Computed values

Formula  Symmetry  Case  Functional  Remark  Calculated energy band gap [eV]
LiAlS2  R-3m  -  DFT-r2SCAN  -  2.43
Na₂AuBi  Cmcm  -  WC  -  0.29
ordered Hf₀.₇₅Ti₀.₂₅Fe₂  R3m  +1.5% biaxial strain in the (10-10) plane, other dimensions held  DFT-PBEsol  doubtful  0.00
Co₃Pd₅  P4/mmm  -  DFT-HSE06  -  0.00